Computed values

[r²SCAN+rVV10] Pt(111)-supported Sn5 cluster, lowest flat-lying form (remark: the program warned about an electronic state): shortest Sn-Sn bond length in the cluster = 3.32 Å, shortest bond length to surface Pt = 2.58 Å, net Bader charge of the cluster = 3.47 e, μ_spin(cluster), Hirshfeld = 0.0 μB, cluster–support adhesion energy, E_adh (gas-phase cluster fixed in the adsorbed geometry as reference, positive for binding) = 19.31 eV